| Compound | Case | Functional | Remark | net spin moment inside the atomic spheres of the Al(OH) at 7.32 fs [μB] | net spin moment inside the atomic spheres of the Al(OH) at 15.16 fs [μB] | net spin moment inside the atomic spheres of the Al(OH) at 24.03 fs [μB] | net spin moment inside the atomic spheres of the Al(OH) at 37.53 fs [μB] | net spin moment inside the atomic spheres of the Al(OH) at 58.53 fs [μB] | net spin moment inside the atomic spheres of the Al(OH) at 87.03 fs [μB] |
|---|---|---|---|---|---|---|---|---|---|
| AlN(0001), with OH on three in four of the top Al atoms and H2O on the rest | recoil ejection of Al(OH) from the surface, kick along the outward normal to the group Al(OH) as a whole, which has 3 Al-N bonds to the surface and whose Al lies 2.28 Å below the highest atom, 1.00 nm² cell at 0 K, one trajectory after a recoil of 12.62 eV | r2SCAN molecular dynamics | may be off, as the trajectory didn't conserve energy well | 0.00 | 0.00 | 0.00 | 0.00 | 0.32 | 0.11 |